{"compound": "La3YN4", "space_group": "Pm-3m", "method": "PBE", "remark": "doubtful: the cell and its end members may not have kept one structure", "formation energy referenced to the Fm-3m phases of LaN and YN [meV atom⁻¹]": 57.67}
{"compound": "tetragonal LaYN2 (lanthanum yttrium nitride)", "space_group": "#123", "method": "AM05", "remark": "doubtful: it includes the strain energy of another functional's geometry", "formation energy referenced to the Fm-3m phases of LaN and YN [meV atom⁻¹]": 86.67}
{"compound": "cubic LaY3N4 (lanthanum yttrium nitride)", "space_group": "#221", "method": "r²SCAN", "formation energy referenced to the Fm-3m phases of LaN and YN [meV atom⁻¹]": 76.31}